DFT results

According to B3LYP-D4/C-PCM, the intermediate in the aqueous cleavage of the In-O bond of In(OH)2(H2O)-OGa(OH)2(H2O) (a cluster model of an oxide of In, Ga, Zn or Sn, such as IGZO or ITO) by H3PO4 (3 further explicit waters, etchant at 1 mol/L, a path on which the metal first binds the new group; at this point: with the bond whole and a new group other than water on the metal) has a distance between the central In and the leaving O of 2.203 Å.